DFT results

With transition-state theory on r²SCAN+rVV10, we obtain for the reaction HfCp2Cl2 → C10H9Cl2Hf* + H* (by C-H scission; HfCp2Cl2 = dichlorobis(cyclopentadienyl)hafnium) at a full inhibitor layer of (dimethylamino)trimethylsilane (bound by SiMe3(NMe2) → SiC5H14N* + ½ H2; 1.9 per nm²) on bare Ru(0001) (1.57 nm² cell, gas at 10 Pa) (remark: not checked against measurements; an unconfirmed saddle; the inhibitors move aside, over an unknown barrier; with estimated vibrations) a log10 of the prefactor of the reaction from the adsorbed state in s⁻¹ (250 °C) of 12.2, a log10 of the rate constant of the reaction from the adsorbed state in s⁻¹ (250 °C) of 12.4, a log10 of the reverse rate constant in s⁻¹ (250 °C) of 6.1 and a log10 of the reaction probability per collision (250 °C) of -0.9.
Calculations on the reaction MoOCl4 → MoOCl3* + Cl* on non-crystalline Al₂O₃ with an areal fluorine density of 7.2 atoms nm⁻² (cell footprint 1.11 nm², gas pressure set to 10 Pa) with transition-state theory on r²SCAN+rVV10 (remark: this method missed its lab check on sticking probabilities; includes a rearrangement of the surface; one patch of a glass that a learned potential made; the slab has a lower form; with estimated vibrations) yield a log10 of the prefactor of the reaction from the adsorbed state in s⁻¹ (250 °C) of 11.7 and a log10 of the rate constant of the reaction from the adsorbed state in s⁻¹ (250 °C) of 7.1.
With transition-state theory on r²SCAN+rVV10, we obtain for the reaction HfCp2Cl2 → C10H9Cl2Hf* + H* (by C-H scission; HfCp2Cl2 = dichlorobis(cyclopentadienyl)hafnium) at a full inhibitor layer of acetic acid (bound by AcOH → C2H3O2* + ½ H2; 7.4 per nm²), less one molecule per cell, on pristine W(110) (cell footprint 1.48 nm², gas pressure set to 10 Pa) (remark: not checked against measurements; from a constrained structure, not a true saddle; with estimated vibrations) a log10 of the prefactor of the reaction from the adsorbed state in s⁻¹ (250 °C) of 12.0 and a log10 of the rate constant of the reaction from the adsorbed state in s⁻¹ (250 °C) of -26.9.
With transition-state theory on r²SCAN+rVV10, we obtain for the reaction O-[C6H15Si]* + MoCl5 → O-MoCl4* + [C6H15Si]Cl at a full inhibitor layer of butyl(dimethylamino)dimethylsilane (bound by SiMe2(nBu)(NMe2) + H* → SiC6H15* + C2H7N; 2.1 per nm²), less one molecule per cell, on amorphous SiO2 with 4.1 OH per nm² (1.45 nm² cell, gas at 10 Pa) (remark: not checked against measurements; one patch of a glass that a learned potential made; the slab has a lower form; with estimated vibrations) a log10 of the prefactor of the reaction from the adsorbed state in s⁻¹ (400 °C) of 11.6 and a log10 of the rate constant of the reaction from the adsorbed state in s⁻¹ (400 °C) of -3.2.
Calculations on the reaction AcOH → OAc* + H* (by O-H scission, opening one of the surface's Si-N bonds; AcOH = acetic acid) on amorphous Si₃N₄ with surface densities of 4.3 NH₂ and 4.3 NH per nm² (cell footprint 1.16 nm², gas pressure set to 10 Pa) with transition-state theory on r²SCAN+rVV10 (remark: this method missed its lab check on sticking probabilities; its edge-sharing tetrahedra may be unusually reactive; one patch of a glass that a learned potential made; the slab has a lower form; with estimated vibrations) yield a log10 of the prefactor of the reaction from the adsorbed state in s⁻¹ (250 °C) of 13.3 and a log10 of the rate constant of the reaction from the adsorbed state in s⁻¹ (250 °C) of 8.4.